Computed values

- cubic Ir2Pu (Fd-3m), Pu-site Zr, substituted fraction x = 1/8: hybrid DFT (HSE06) (remark: doubtful: the cells may be in different spin or electronic states, so their differences needn't come from the stated change) electronic density of states near the Fermi level (within about 0.4 eV) 0.546 states/eV per atom, near-E_F spin polarization 20.61 %, total spin moment per cell 34.99 μB, maximum local spin moment 4.854 μB
- tetragonal Zn3Zr4Hf (P4/mmm), Zr-site W (next to 4 Hf, 4 Zn and 4 Zr), substituted fraction x = 1/16: DFT-LDA electronic density of states near the Fermi level (within about 0.4 eV) 0.822 states/eV per atom